First-principles data

When the gas-phase dissociative ionization e⁻ + FeCpMe(CO) → FeMe(CO) + Cp⁺ + 2 e⁻ is calculated with B2GP-PLYP-D3(BJ)//ωB97X-D3(BJ) (remark: not checked against measurements; spin-contaminated), the thermodynamic energy threshold E_thr at 0 K is 11.14 eV.

We ran PBEsol + dilute-defect thermodynamics with r²SCAN vibrations on Vac_Al in Al-Ti compound Al₃Ti (I4/mmm, No. 139) (D0_22 structure, Wyckoff multiplicity 4, site symmetry -4m2) (remark: the same calculation in r2SCAN missed its lab check on diffusion in compounds) and found that its log10 of the equilibrium defect site fraction (per lattice site) at 400 °C, on-stoichiometry is -18.6, its log10 of the equilibrium defect site fraction (per lattice site) at 400 °C, 0.2 at.% Al excess is -20.2 and its log10 of the equilibrium defect site fraction (per lattice site) at 400 °C, 0.2 at.% Ti excess is -16.9.

When atomic O adsorbed on Ru(0001) precovered with 15.7 Si per nm² (1.02 nm² cell) is calculated with rev-vdW-DF2 (remark: the layer is metastable), the Bader net charge Q_ads is -1.59 e, the work function shift upon adsorption is -0.03 eV and the highest harmonic wavenumber of the adsorbate is 588 cm-1.

We ran r²SCAN+rVV10 on tetrakis(dimethylamido)zirconium adsorbed on bare TiN(100) (1.16 nm² cell) and found that its supercell dipole moment change due to adsorption, positive when the positive end points to the vacuum is 0.20 e Å, its adsorption-induced work function change is -0.35 eV, its shift in the adsorption energy due to zero-point vibrations is 0.13 eV and its ΔS_ads (harmonic, 250 °C, 1 bar) is -305 J/(mol K).

We ran DFT (PBEsol) on the asymmetric 54.0° grain boundary (-2 -11 8)/(-4 -1 2) (Σ63) in fluorite CoSi2 (remark: not checked against measurements; may depend on the cell's size) and found that its grain-boundary energy γ_GB is 1.26 J m⁻².

We ran r²SCAN+rVV10 on a single W adatom on the Ta(110) surface whose outermost layer is one-quarter Al (remark: the added element's arrangement is assumed) and found that its distance to the closest Ta atom at the energetically most favorable site is 2.46 angstrom, its adsorption height at the most stable site, measured from the clean surface's topmost atom is 1.38 angstrom, its Bader charge at the preferred adsorption site is -1.22 e and its abs(μ_spin) on the adatom (Hirshfeld, lowest site) is 0.00 μ_B.

When a surface Al atom (bonded to 9 Al, and to O of the adsorbate; level with the adsorbate-free surface's top heavy atom; one of 4 alike) beside reacted O2 (split into 2 × O (on Al)) on bare Al(111) surface (surface concentration Γ = 0.91 nm⁻²) is calculated with r²SCAN+rVV10 (remark: other products may be lower), the shortest Al-Al bond distance is 2.75 angstrom, the d_max(Al–Al) is 3.00 angstrom and the distance from surface Al to the bonded O atom of the adsorbate is 1.84 angstrom.

When [Bi(OH)₂(H₂O)₄]⁺ dissolved in water (roughly octahedral, singlet) is calculated with B3LYP-D4/C-PCM with no outer waters, the internuclear distance between the most positively charged H and the O bonded to it is 0.972 angstrom, the zero-point energy correction is 312.6 kJ mol⁻¹ and the coordination number of the Bi center is 6.